According to r²SCAN+U, CaPbV2O8 (Cc) (element: O) has a surface V_O formation energy of -0.06 eV. At the r²SCAN+U level, MnVO4 (C2/c) (element: O) shows a surface V_O formation energy of 2.61 eV. At the r²SCAN+U level, MgNiO3 (R-3) (element: O) shows a surface V_O formation energy of 1.19 eV. At the r²SCAN+U level, ZnFe2(AsO3)2(OH)2 (C2/m) (element: O) shows a surface V_O formation energy of 2.05 eV. According to r2SCAN meta-GGA, Sr3MoO6 (P1) (element: O) has a surface V_O formation energy of 3.14 eV. At the r²SCAN+U with 2 eV on V level, γ′-V2O5 (element: O, u: V 2) shows a surface V_O formation energy of 0.97 eV. According to r²SCAN+U, HgV2O6 (C2/m) (element: O) has a surface V_O formation energy of 2.73 eV. According to r²SCAN+U, MgNi2O4 (P2/m) (element: O) has a surface V_O formation energy of 1.32 eV. At the r2SCAN meta-GGA level, triclinic CuWO4 (P-1) (element: O) shows a surface V_O formation energy of 2.53 eV. At the r2SCAN meta-GGA level, MgFe2O4 (P2/c) (element: O) shows a surface V_O formation energy of 2.93 eV. According to r²SCAN+U, KPb2V3O12 (R-3c) (element: O) has a surface V_O formation energy of 0.55 eV. According to r²SCAN+U, K2BaV2(PO4)4 (P-1) (element: O) has a surface V_O formation energy of 4.80 eV.